DFT results

compound & symmetry & case & theory & remark & result \\
\hline
silver tin thallium sulfide (AgSnTlS$_3$) & Cmcm, orthorhombic & biaxial ε$_∥$ = -0.8%, (001) plane & PBEsol & doubtful & extinction coefficient at 589 nm 1.689 \\
Mn-Fe-Pd-Ni compound MnFe$_4$Pd$_2$Ni & P4/mmm, tetragonal & +2.4% [100] uniaxial strain & r2SCAN & doubtful: two programs disagree under PBEsol & extinction coefficient at 589 nm 3.752; extinction coefficient at 193 nm 1.741 \\
V-Ir compound V$_5$Ir & Cmmm, orthorhombic & - & r2SCAN & doubtful: two programs disagree under PBEsol & extinction coefficient at 589 nm 4.051; extinction coefficient at 193 nm 2.549 \\
AuMn$_3$N & P-4m2, #115 & - & PBEsol & doubtful: two programs disagree under PBEsol & extinction coefficient at 589 nm 3.238 \\
copper cadmium gallium sulfide (CuCd$_2$GaS$_4$) & Pmn2$_1$, orthorhombic & lattice fixed to that of CuCd$_2$GaSe$_4$ & PBEsol & doubtful & extinction coefficient at 589 nm 0.652 \\
Mo$_2$TiSe$_3$Te$_3$ & P3m1, trigonal & lattice fixed to that of Zr$_2$TiSe$_3$Te$_3$ & r2SCAN+rVV10 & doubtful & extinction coefficient at 589 nm 1.308 \\
Ti8SiC3 & R-3m & - & PBEsol & doubtful: two programs disagree under PBEsol & extinction coefficient at 589 nm 2.497 \\
Mg$_2$GeO$_4$ & C2/m, monoclinic & lattice fixed to that of Mg$_2$SnO$_4$ & TPSS & - & extinction coefficient at 589 nm 0.000 \\
In$_4$AlP$_4$Sb & Imm2, orthorhombic & at 1 GPa & HSEsol & doubtful & extinction coefficient at 589 nm 0.264 \\
P$_4$Se$_2$S$_3$ & C2/c, monoclinic & - & r2SCAN-L & doubtful & extinction coefficient at 589 nm 0.960 \\
Ag2HfWO6 & R3 & - & r2SCAN & - & extinction coefficient at 589 nm 0.000; refractive index at 193 nm 1.949 \\
copper vanadium silicide (CuV$_2$Si$_2$) & P4/mbm, tetragonal & - & r2SCAN & doubtful: two programs disagree under PBEsol & extinction coefficient at 589 nm 2.885 \\
orthorhombic GeS & - & +1.8% [010]/[001] shear strain & HSE06 & doubtful & extinction coefficient at 589 nm 0.025 \\
copper niobium oxide (CuNbO$_3$) & P2$_1$/c, monoclinic & - & PBEsol & doubtful: two programs disagree under PBEsol & extinction coefficient at 589 nm 1.515 \\
Pb$_4$SSe$_2$Te & Cmme, orthorhombic & - & r2SCAN & doubtful & extinction coefficient at 589 nm 1.812 \\
MoIr & Pm-3m & - & r2SCAN & doubtful: two programs disagree under PBEsol & extinction coefficient at 589 nm 3.968; extinction coefficient at 193 nm 2.596 \\